compound & symmetry & theory & mean electron mass [m_e] \\
\hline
barium calcium tungstate & C2/m & r2SCAN & 0.90 \\
NdMoBO$_6$ & P2$_1$/c & r2SCAN & 5.20 \\
K$_2$BiPuO$_6$ & Fm$\bar{3}$m & r2SCAN & 8.70 \\
K$_2$CeAcO$_4$ & P2/m & r2SCAN+U & 0.65 \\